Simulation summary

## trirutile-type nickel tantalate
HSE06, on the structure from r2SCAN+U, of the electrons alone, at long wavelengths results
refractive index: 2.192
birefringence: 0.101

## monoclinic ordered CuBTe0.5Se1.5 (P21)
HSE06, of the electrons alone, at long wavelengths results
refractive index: 2.832
birefringence: 0.092

## tetragonal LiTiNbO5 (I4/m)
r2SCAN, of the electrons alone, at long wavelengths results
refractive index: 2.181
birefringence: 0.101

## RbHfF5 (P-1)
PBE0, of the electrons alone, at long wavelengths results
refractive index: 1.500
birefringence: 0.009

## orthorhombic Cs2LiTaO4 (Pca21)
r2SCANh, of the electrons alone, at long wavelengths results
refractive index: 1.705
birefringence: 0.003

## CuTa2O6 (C2/m)
HSE06, on the structure from r2SCAN+U, of the electrons alone, at long wavelengths results
refractive index: 2.136
birefringence: 0.327

## monoclinic NaLaScTaO6 (Pc)
LDA, of the electrons alone, at long wavelengths results
refractive index: 2.221
birefringence: 0.015

## trigonal calcium metatantalate (P-31m)
r2SCAN, of the electrons alone, at long wavelengths results
refractive index: 1.992
birefringence: 0.332